Simulation summary

r2SCAN ΔSCF on r2SCAN+rVV10 geometries predicts that an Al atom (bonded to 3 C, and to 2 Ru and Al of the surface) of intact adsorbed AlEt3 on bare, unpassivated (110) RuAl (θ = 1.00 nm⁻²) (remark: its lab check passed, but had no case like this; its calibration, in a metal, may not carry over) has a BE(Al 2p3/2) relative to the Fermi edge with single-line experimental calibration of 72.26 eV.
PBEsol ΔSCF on r2SCAN+rVV10 geometries gives an Al atom (in C2H6AlO; bonded to O and C, and to 2 O of the surface) of the adsorbed product of the step O-AlEt2* + H2O → O-AlEt(OH)* + C2H6 (earlier: AlEt3 monomer binds at O-H and loses Et as C2H6) on hydroxylated α-Al2O3(0001), with 15.3 bridging OH per nm² (coverage 0.73 per nm²) (remark: its lab check passed, but had no case like this; its calibration, in a metal, may not carry over; the product may have lower forms) a BE(Al 2p3/2) relative to E_vac of the surface prior to adsorption (single-line experimental calibration) of 77.39 eV.
HSE06 ΔSCF on r2SCAN+rVV10 geometries predicts that a surface Al atom (bonded to 3 N, and to N of the adsorbate; level with the adsorbate-free surface's top heavy atom) beside intact adsorbed NH3 on bare, unpassivated (10-10) AlN (θ = 1.08 nm⁻²) (remark: its lab check passed, but had no case like this; its calibration, in a metal, may not carry over) has a BE(Al 2p3/2) relative to E_vac of the surface prior to adsorption (single-line experimental calibration) of 77.84 eV.
PBEsol ΔSCF on r2SCAN+rVV10 geometries predicts that a surface Al atom (bonded to 6 Ni and 3 Al, and to O and C of the adsorbate; 0.1 Å above the adsorbate-free surface's top heavy atom; one of 2 alike) beside intact adsorbed Mo(CO)6 on bare, unpassivated (110) NiAl (θ = 1.08 nm⁻²) (remark: its lab check passed, but had no case like this; its calibration, in a metal, may not carry over; at best metastable, as a reacted form is lower) has a BE(Al 2p3/2) relative to the Fermi edge with single-line experimental calibration of 72.99 eV.
r2SCAN ΔSCF on r2SCAN+rVV10 geometries predicts that an Al atom (bonded to 2 C and Cl, and to 2 Ni of the surface) of intact adsorbed AlMe2Cl on clean NiSi(010) (Pnma setting, b the shortest axis) (θ = 0.89 nm⁻²) (remark: its lab check passed, but had no case like this; the thin slab distorts; the surface is metastable, as it has a lower form; its calibration, in a metal, may not carry over; at best metastable, as a reacted form is lower) has a BE(Al 2p3/2) relative to the Fermi edge with single-line experimental calibration of 73.20 eV.
PBEsol ΔSCF on r2SCAN+rVV10 geometries gives a surface Al atom (bonded to 9 Al, and to Mo of the adsorbate; 0.2 Å below the adsorbate-free surface's top heavy atom) beside intact adsorbed MoO2Cl2 on bare Al(111) (coverage 0.91 per nm²) (remark: its lab check passed, but had no case like this; partly dissociated, with a bond stretched by over 18%; at best metastable, as a reacted form is lower) a BE(Al 2p3/2) relative to the Fermi edge with single-line experimental calibration of 72.23 eV and a XPS chemical shift of Al 2p3/2 from the substrate component of -0.41 eV.
HSE06 ΔSCF on r2SCAN+rVV10 geometries gives an Al atom (in C2H6Al; bonded to 2 C, and to 2 O of the surface) of the adsorbed product of the step O-SiMe3* + AlMe3 → O-AlMe2* + SiMe4 (earlier: SiMe3(NMe2) binds at O-H and loses NMe2 as HNMe2) on α-cristobalite SiO2(101) with 4.9 single silanols per nm² (coverage 0.61 per nm²) (remark: its lab check passed, but had no case like this; its calibration, in a metal, may not carry over; the product may have lower forms) a BE(Al 2p3/2) relative to E_vac of the surface prior to adsorption (single-line experimental calibration) of 79.04 eV.